Simulation summary

According to binary-encounter-Bethe (BEB) theory on Hartree-Fock orbitals with an ωB97M-V threshold, gaseous HCl (name: hydrogen chloride) (remark: not checked against measurements) has a peak total electron-impact ionisation cross-section of 3.73 Å² and an electron kinetic energy at the ionisation cross-section peak (E_peak) of 70 eV. According to binary-encounter-Bethe (BEB) theory on Hartree-Fock orbitals with an ωB97M-V threshold, gaseous CoF(CO)2 (name: dicarbonylfluorocobalt) (remark: not checked against measurements; Hartree-Fock's electronic state may differ from DFT's) has a total EI cross section (70 eV) of 7.78 Å², a total EI cross section (100 eV) of 8.35 Å², a total EI cross section (200 eV) of 7.75 Å², a total EI cross section (500 eV) of 5.23 Å² and a total EI cross section (1000 eV) of 3.37 Å². At the BEEF-vdW on rescaled rev-vdW-DF2 geometries level, Hf-substituted NbSi2(10-12) (Si-terminated, one Si → Hf, site depth 1.9 Å) (remark: the same calculation in rev-vdW-DF2 missed its lab check on pure metals) shows a Hf_Si defect formation energy with chemical potentials from solid Hf and solid Si of 1.59 eV and a seg. energy (ref. like site at depth 4.1 Å, negative favors this site) of 0.08 eV. At the rev-vdW-DF2//r2SCAN+rVV10 level, Mo(CO)6 adsorbed on a full inhibitor layer of bis(dimethylamino)dimethylsilane (bound by SiMe2(NMe2)2 + H* → SiC4H12N* + C2H7N; 1.8 per nm²), less one molecule per cell, on amorphous Al2O3 with 7.2×10¹⁴ OH/cm² (cell footprint 1.11 nm²) (remark: not checked against measurements; one patch of a glass that a learned potential made; the slab has a lower form) shows an adsorption energy of the intact molecule, negative when bound of -0.63 eV. At the PBE0-D3(BJ)//ωB97X-D3(BJ) level, the gas-phase ion-pair formation e⁻ + Mg(vinyl)Cl → MgCl⁻ + C2H3⁺ + e⁻ (remark: not checked against measurements) shows an Eth (thermochemical, 0 K) of 10.06 eV. At the DFT-HSE06 level, the V_O–In_Hf complex in baddeleyite-type hafnium dioxide (O site with Hf coordination number 3 and average bond distance 2.08 Å, supercell moment 1 μB for charge +2, 0 μB for charge +1) (remark: from an extrapolated curve; such values missed their lab check) shows a structural relaxation energy of the q = +2 state from the atomic positions of the q = +1 state of 1.13 eV and a SHR in charge state +2, from the geometry of charge state +1 of 35. At the ωB97M-V//ωB97X-D3(BJ) level, gas-phase elimination of an atomic iodine anion from SnOI⁻ to leave SnO (remark: not checked against measurements) shows an E_diss at 0 K of 1.12 eV. At the r2SCAN+rVV10 level, an inhibitor layer of ethanol (bound by EtOH → C2H5O* + ½ H2) on clean (0001) surface of ruthenium (cell footprint 1.57 nm²) (remark: this method missed its lab check on layers' densities and losses) shows a reaction energy per molecule for raising the grafting density from 0 to 0.6 nm⁻² of -1.15 eV, a reaction energy per molecule for raising the grafting density from 0.6 to 1.3 nm⁻² of -1.04 eV, a reaction energy per molecule for raising the grafting density from 1.3 to 1.9 nm⁻² of -1.03 eV, a reaction energy per molecule for raising the grafting density from 1.9 to 2.5 nm⁻² of -1.01 eV, a reaction energy per molecule for raising the grafting density from 2.5 to 3.8 nm⁻² of -0.93 eV and a reaction energy per molecule for raising the grafting density from 3.8 to 4.4 nm⁻² of -0.94 eV. According to DFT-r2SCAN, a Zn atom (bonded to 5 O; 3.82 Å from the defect) at an O vacancy holding two H (charge 0; as two H on metals; the missing O was bonded to 1 Ga and 3 Zn; nearest metals Zn at 1.7 Å, Zn at 1.9 Å, Zn at 2.5 Å, Ga at 3.1 Å and In at 3.4 Å) in amorphous InGaZnO4 (remark: not checked against measurements; a learned potential made the glass; with the core hole its sign may differ) has a Zn 1s binding energy shift without final-state effects, relative to the Zn average in the defect-free film of -0.50 eV and a Zn 1s binding energy shift without final-state effects, relative to the same atom in the absence of the defect of -0.03 eV. According to DD-PBE0 on r2SCAN+rVV10 geometries, Zr-doped anatase TiO2 (2 Zr replacing Ti per 8 f.u.) (single SQS, zero stress, space group P-1) (remark: not checked against measurements) has a theoretical band gap Eg of 3.7 eV. According to PBEsol on HSE06 geometries, B on Si's site in HfSiO4 in I41/amd (charge +1, spin 1, about C2v symmetry, nucleus: Si with 4 O at 1.62 to 1.63 Å, 3.53 Å from the atom with the most spin, mean of 2 alike) (remark: a lower, rearranged state exists; another electronic state than HSE06's) has an atomic spin population (Voronoi partitioning) of 0.000 electrons. According to DFT (LDA), a bilayer of H-WSTe (S-W-Te from the bottom) on MoSe2 sliding from AbA BaB to AbA CbC stacking (stacking notation starts at the bottom, capitals mark anions, common in-plane lattice imposed on the layers) (remark: not checked against measurements; the LDA lacks long-range dispersion) has a layer-layer binding energy in the AbA BaB registry of 13.17 meV Å⁻². According to rev-vdW-DF2, Ti(N(CH3)2)Cp adsorbed on Si-terminated TiSi(210) (axes b < c < a) has a smallest bond length between Ti of the adsorbate and Si of the surface of 2.46 Å, a shortest bond between an Ti atom of the adsorbate and an Ti atom of the surface of 2.88 Å, a smallest bond length between N of the adsorbate and Ti of the surface of 2.18 Å, a r(Ti–N) within the adsorbate of 2.13 Å, a r(C–N) within the adsorbate of 1.48 Å and a length of the longest Ti-C bond within the adsorbed species of 2.39 Å. At the rev-vdW-DF2 level, an ordered monolayer of the thiol C6H5F9S (R-SH → RS* + H*, R = 1H,1H,2H,2H-perfluorohexyl, H* on a surface anion) on pristine (001) facet of monoclinic-phase WO3 (coverage 3.69 molecules nm⁻², 2 per surface cell) (remark: not checked against measurements; protons moved, so the layer isn't quite the equation's product) shows a ΔE_rxn per molecule (vs uncoated surface + gas, negative if favourable) of -1.37 eV and a ΔE_rxn per unit area (vs uncoated surface + gas, negative if exothermic) of -5.1 eV/nm². At the HSE06 ΔSCF on r2SCAN+rVV10 geometries level, a surface Si atom (bonded to 3 Si, and to Cl of the adsorbate; 0.3 Å below the adsorbate-free surface's top heavy atom; one of 2 alike) beside reacted ZrCl4 (split into Cl2Zr (on Si) and 2 × Cl (on Si)) on bare Si(100), with buckled dimers (p(2×2)) (coverage 0.85 per nm²) (remark: its lab check passed, but had no case like this; other products may be lower) shows a Si 2p3/2 core-electron binding energy (CEBE) from the adsorbate-free substrate's vacuum level on a scale anchored to one measured line of 105.15 eV and a Si 2p3/2 chemical shift referenced to the substrate's own Si 2p3/2 line of 0.85 eV. At the PBEsol + Boltzmann transport with a constant mean free path level, rutile niobium(IV) oxide (relaxed using the r2SCAN functional) (remark: the same calculation in r2SCAN missed its lab check; the lattice has imaginary phonons at 295 K in one or more functionals; so anisotropic that a polycrystal's value can lie far from the mean) shows a Hall carrier density at 295 K from the absolute value of the average Hall coefficient of 6.32 ×10²² cm⁻³ and a Hall mobility per nanometre of carrier mean free path (T = 295 K) of 0.918 cm² V⁻¹ s⁻¹. At the DFT-r2SCAN level, an In atom (bonded to 4 O at 2.02 to 2.16 Å) in a-InZnO (In:Zn = 1:1) (pristine structure from quench run 2) (remark: such values missed their lab check, which had only other elements; a learned potential made the glass) shows a ¹¹⁵In C_Q of 283 MHz and a quadrupolar asymmetry parameter ηQ of 0.46. According to PBEsol on rescaled r2SCAN geometries, an unsupported (110) film with a thickness of 0.23 nm, made of tungsten silicide in I4/mmm (1 atom thick, at 300 K, current in the [1-1-1] direction) (remark: not checked against measurements) has a conductance per unit width in the ballistic limit (Fermi energy shifted by -0.2 eV) of 4.55 G₀/nm, a conductance per unit width in the ballistic limit (Fermi energy shifted by -0.1 eV) of 4.90 G₀/nm, a conductance per unit width in the ballistic limit (Fermi energy shifted by +0.1 eV) of 5.11 G₀/nm and a conductance per unit width in the ballistic limit (Fermi energy shifted by +0.2 eV) of 4.87 G₀/nm. At the ωB97M-V//r2SCAN+rVV10 level, the etch reaction AlF3(s) + en(g) → AlF3(en)(g) (en = ethylenediamine) of solid AlF3 in R-3c (remark: only r2SCAN+rVV10 has a lab check's verdict) shows an energy change of the overall reaction per etched atom of 1.15 eV. According to TASK, an O-vacancy defect with 2 added H near the interface of amorphous SiO2 on amorphous InGaZnO4, model 2 (in the amorphous SiO2, 0.5 Å away from interface 2) (remark: one site in one model; shallow levels aren't counted; the passivant doesn't stay bonded at the defect; includes a wider rearrangement of the stack) has a preferred charge state for a Fermi level at the valence band top of amorphous InGaZnO4 of 4 e and a stable charge q with the Fermi energy at the amorphous InGaZnO4 conduction-band edge of 2 e. According to DFT-r2SCAN, an unsupported nanowire of diameter 0.79 nm with its axis along [001], made of titanium disilicide in Fddd (crystal axes a, b, c in increasing length, each repeating unit containing 30 atoms as Ti10Si20) has a fractional coordination loss 1 − ⟨Z⟩/Z_bulk of the ideal cut (neighbors within 3.06 Å) of 33 % and a fraction of undercoordinated atoms in the ideal bulk-cut structure of 87 %. At the r2SCAN+rVV10//rev-vdW-DF2 level, the reaction CH3CH2CH2* → CH3CHCH2* + H* on Rh(211) (remark: the same calculation in rev-vdW-DF2 missed its lab check; the slab's lower magnetic state isn't used) shows an activation energy from the adsorbed reactant of 0.07 eV. According to PBE0-D3(BJ), the gas-phase reaction CoCp(CO)(NCMe) → CoCp(NCMe) + CO (NCMe: acetonitrile) (remark: this method missed its lab check; a ground state's spin is unsure) has a bond strength as the dissociation enthalpy at T = 298 K of 110.6 kJ mol⁻¹ and an entropy change of the reaction at 298 K and 1 bar of 164 J/(mol K). According to DD-RSH-CAM, a B_Si center in alpha-trisilicon tetranitride in P31c (Wyckoff 6c, CN = 4 (N), d_avg = 1.73 Å) (remark: this charge state isn't settled) has a dNN(B–N) at q = +1 of 1.55 Å, a magnitude of the B displacement from its lattice site for defect charge +1 of 0.10 Å, a dNN(B–N) at q = 0 of 1.58 Å, a magnitude of the B displacement from its lattice site for defect charge 0 of 0.09 Å, a dNN(B–N) at q = -1 of 1.60 Å and a magnitude of the B displacement from its lattice site for defect charge -1 of 0.01 Å.